First-principles data

| Crystal | Space group | Method | Remark | Result | observed |
|---|---|---|---|---|---|
| K3TiAs2 | Ibam | DFT-r2SCAN | - | volume 31.8 Å³/atom | - |
| HfCu | P2_1/m | DFT-PBE | - | density 11.68 g/cm³; energy above competing phases 50 meV/atom; cohesive energy 5.09 eV/atom; states at Fermi level 0.93 per eV per atom | - |
| Th3Pt3Sb4 | R3m | r2SCAN+rVV10 | - | net moment 0.00 μB/atom | - |
| cubic perovskite sodium metaniobate | - | DFT-r2SCAN | - | energy of formation -2.71 eV/atom | NaNbO3 (Pbcm): formation enthalpy -1315.9 kJ/mol (298 K) |
| marcasite-type ruthenium diphosphide | - | DFT-HSE06 | - | calculated band gap 1.06 eV | optical gap 0.8 eV (single crystal, 298 K, contains 0.85 wt% Sn from flux, optical absorption edge) |
| K2CoI4 | I-42m | DFT-r2SCAN | - | volume 41.8 Å³/atom | - |
| RbVO2 | I-42d | r2SCAN+U | - | density 4.11 g/cm³ | - |
| CaAl2Sb2O7 | R32 | DFT-HSE06 | - | calculated least direct gap 4.64 eV | - |
| CrPt2AuZn2 | P4mm | DFT-PBE | - | largest atomic moment 3.05 μB; magnetisation 0.00 T; size of the spin polarisation at Fermi level 0.0 %; lead of parallel spins over the best other order -430.7 meV per magnetic atom | - |
| Ag4Cr5S10 | C2/m | DFT-HSE06 | - | band gap by HSE06 0.00 eV | - |
| HgIBr | Cmc21 | r2SCAN+rVV10 | - | density 6.29 g/cm³; energy above competing phases 6 meV/atom; cohesive energy 1.63 eV/atom | - |
| Ca2GeSiN4 | Cm | r2SCANh | - | volume 12.5 Å³/atom | - |
| CsLu5Se8 | Immm | r2SCAN+rVV10 | - | energy of formation -2.08 eV/atom | - |
| Ni9Fe4O15 | P3 | r2SCAN+U | - | energy of formation -1.34 eV/atom | - |
| ScMgTl(10-11) slab | P6_3/mmc | DFT-r2SCAN | perhaps lowered by a distortion | surface energy 1.10 J/m2 | - |
| MnO | P42/mnm | DFT-r2SCAN | - | density 4.36 g/cm³; energy above competing phases 34 meV/atom; cohesive energy 4.90 eV/atom | MnO (Fm-3m): density 5.39 g/cm³ (single crystal, 298 K); MnO (NaCl type, Fm-3m): cohesive energy 218.6 kcal/mol |